Computed values

compound, symmetry, system, method, remark, ΔE_sub [eV]
SrCaPdGa, C2, "In_Ga defect, site fraction 1/7", HSE06, doubtful: it includes the strain energy of another functional's geometry, 0.1
WRh3, P63/mmc, "Hf_W defect, site fraction 1/6", PET-MAD-S 1.6 (machine-learned potential), -, -2.2
Ni3Cu, Pmm2, "Co_Ni defect (site 1 of 3), site fraction 1/24", PET-OMat-S (machine-learned potential), -, 0.1
Ti2VSi2, P4/mbm, "Ge substituting for Si, 1 in 12", BLYP, doubtful: it includes the strain energy of another functional's geometry, 0.4
HfNi2Si2, I4/mmm, "Mn_Ni defect, site fraction 1/10", LDA, doubtful: it includes the strain energy of another functional's geometry, 0.8
CaPd2Sb, Pnma, "Ta_Ca defect, site fraction 1/8", OFR2, doubtful: it includes the strain energy of another functional's geometry, 2.9
La5P4S, C2/m, "Se_P defect (site 1 of 2), site fraction 1/12", LDA, doubtful: it includes the strain energy of another functional's geometry, -1.2
CdAs2, I4122, "Hf substituting for Cd, 1 in 8", PBEsol, -, 0.6
Cu2CdGeTe4, I-42m, "Mn_Cd defect, site fraction 1/5", LDA, doubtful: it includes the strain energy of another functional's geometry, 1.4
SrNi2Ga9, P6/mmm, "Pb_Ga defect (2-fold site), site fraction 1/18", MS-B86bl, doubtful: it includes the strain energy of another functional's geometry, 1.6
YTa2N4, Cmcm, "O_N defect (next to 3 Ta and 2 Y), site fraction 1/24", PBEsol, -, -2.3
B2 rhodium aluminide, Pm-3m, "Ge_Rh defect, site fraction 1/32", r2SCAN, doubtful, 4.0
ZnIn4Ga5, P1, "Tl_Ga defect (site 2 of 5), site fraction 1/15", PBEsol, -, 0.2
TiNb10, C2/m, "Ta_Nb defect (site 1 of 5), site fraction 1/30", BEEF-vdW, doubtful: it includes the strain energy of another functional's geometry, 0.0
Li2In2STe3, C2, "I_Te defect (site 1 of 2), site fraction 1/12", WC, doubtful: it includes the strain energy of another functional's geometry, 0.0
FePdAl2, P4/mmm, "Zn substituting for Al, 1 in 16", PET-MAD-S 1.6 (machine-learned potential), -, 1.2